Simulation summary

[r2SCAN+SOC] IrCu (P4/nmm), (101) surface, 10.1 Å film (remark: doubtful: it includes the strain energy of another functional's geometry): γ_surf = 2.4 J m-2